Formula & Symmetry & Case & Theory & Result \\
\hline
BaSr2CaSb2O & I4mm, tetragonal & n-type carriers & HSE06 + spin-orbit coupling & absolute Seebeck coefficient S(T = 300 K) at doping level N = 1e+18 cm⁻³ -342 uV/K; absolute Seebeck coefficient S(T = 300 K) at doping level N = 1e+19 cm⁻³ -160 uV/K; absolute Seebeck coefficient S(T = 300 K) at doping level N = 1e+20 cm⁻³ -48 uV/K \\
Zn2ScSbO6 & R3 & - & DFT-r2SCAN & maximum polar-mode LO frequency ω_LO 732 cm-1 \\